C10H10F4N3NbO [Cc, no. 9] / r2SCAN+rVV10 / per-atom electron population of the occupied N(2p) states 3.5 / mean energy of the filled nitrogen 2p states measured from the valence band edge -5.54 eV / per-atom electron population of the occupied H(1s) states 0.6 / mean energy of the filled hydrogen 1s states measured from the valence band edge -6.34 eV / per-atom electron population of the occupied F(2p) states 5.5 / mean energy of the filled fluorine 2p states measured from the valence band edge -4.21 eV
AlCuO8S2 [C2/m, no. 12] / DFT (r2SCAN) / per-atom electron population of the occupied Cu(3d) states 9.7 / mean energy of the filled copper 3d states measured from the valence band edge -0.43 eV / per-atom electron population of the occupied Al(3p) states 0.6 / mean energy of the filled aluminum 3p states measured from the valence band edge -8.77 eV / per-atom electron population of the occupied S(3p) states 1.2 / mean energy of the filled sulfur 3p states measured from the valence band edge -9.23 eV
CuS7Sm3Sn [P63, no. 173] / DFT (r2SCAN) / per-atom electron population of the occupied Sm(5d) states 1.8 / per-atom electron population of the occupied Cu(3d) states 9.7 / mean energy of the filled copper 3d states measured from the valence band edge -1.66 eV / per-atom electron population of the occupied Sn(5s) states 1.2 / mean energy of the filled tin 5s states measured from the valence band edge -8.69 eV / per-atom electron population of the occupied Sn(5p) states 1.9
AcCl6In2Rb [R3, no. 146] / r2SCAN+rVV10 / per-atom electron population of the occupied Rb(4p) states 6.0 / mean energy of the filled rubidium 4p states measured from the valence band edge -9.74 eV / per-atom electron population of the occupied In(5s) states 1.9 / mean energy of the filled indium 5s states measured from the valence band edge -1.89 eV / per-atom electron population of the occupied In(5p) states 0.8 / per-atom electron population of the occupied Ac(6d) states 1.5
C6H8N4O2 [P21/c, no. 14] / r2SCAN+rVV10 / per-atom electron population of the occupied C(2p) states 2.3 / mean energy of the filled carbon 2p states measured from the valence band edge -6.71 eV / per-atom electron population of the occupied H(1s) states 0.5 / mean energy of the filled hydrogen 1s states measured from the valence band edge -8.44 eV / per-atom electron population of the occupied O(2p) states 4.6 / mean energy of the filled oxygen 2p states measured from the valence band edge -4.46 eV
Sc2SiO4(CO3) [P-1] / DFT (r2SCAN) / per-atom electron population of the occupied O(2p) states 4.9 / mean energy of the filled oxygen 2p states measured from the valence band edge -3.04 eV
Ag4Au7Ga [P-1, no. 2] / DFT (r2SCAN) / per-atom electron population of the occupied Ga(4p) states 2.3 / centroid of the occupied Ga 4p PDOS (E_F = 0) -3.69 eV
Ca2MgPt2 [Immm] / DFT (r2SCAN) / per-atom electron population of the occupied Pt(5d) states 9.4 / centroid of the occupied Pt 5d PDOS (E_F = 0) -3.18 eV